Simulation summary

With rev-vdW-DF2, we obtain for a 4-atom Cu cluster on bare hexagonal La2O3(0001) (unreacted adsorbed state) (remark: the same calculation in r2SCAN+rVV10 missed its lab check) an energy of the heaped or upright form less the flat-lying form of 0.20 eV.

With PBEsol, we obtain for an adsorbed silver cluster of 3 atoms on clean TiC(100) (unreacted adsorbed state) (remark: the same calculation in r2SCAN+rVV10 missed its lab check) an energy of the heaped or upright form less the flat-lying form of 0.04 eV.

With rev-vdW-DF2, we obtain for a cluster of 5 Ag atoms on a MoS$_2$ monolayer (unreacted adsorbed state) (remark: the same calculation in r2SCAN+rVV10 missed its lab check; the flat form isn't level) an energy of the heaped or upright form less the flat-lying form of -0.03 eV.

With rev-vdW-DF2, we obtain for 5 Mn atoms clustered on an α-cristobalite SiO$_2$(101) surface having 4.9 single surface hydroxyls (one OH per Si) per nm² (unreacted adsorbed state) (remark: the same calculation in r2SCAN+rVV10 missed its lab check; rests on an intact structure that is metastable against reacting with the surface; its magnetic state differs between methods; the flat form isn't level) an energy of the heaped or upright form less the flat-lying form of -1.05 eV.

Calculations on a 5-atom Co cluster on θ-TaN(0001) terminated by one monolayer of NH in the next N positions (unreacted adsorbed state) with r2SCAN+rVV10 (remark: this method missed its lab check; rests on an intact structure that is metastable against reacting with the surface; the program warned about an electronic state; the slab's magnetism may be an artefact; an idealized termination; the flat form isn't level) yield an energy of the heaped or upright form less the flat-lying form of -2.27 eV.

With rev-vdW-DF2, we obtain for a 6-atom Cu cluster on fluorinated α-Al2O3(0001), with 15.3 bridging F per nm² (unreacted with the surface) (remark: the same calculation in r2SCAN+rVV10 missed its lab check) an energy of the heaped or upright form less the flat-lying form of 0.24 eV.

With r2SCAN+rVV10, we obtain for Ir_4 on TiN(111) with the next N plane completely substituted by O (unreacted adsorbed state) (remark: this method missed its lab check; an idealized termination; the flat form isn't level) an energy of the heaped or upright form less the flat-lying form of -0.78 eV.

With HSE06+D3(BJ)//r2SCAN+rVV10, we obtain for Ni_2 on ML 1T-HfS$_2$ (unreacted adsorbed state) (remark: the same calculation in r2SCAN+rVV10 missed its lab check) an energy of the heaped or upright form less the flat-lying form of 2.08 eV.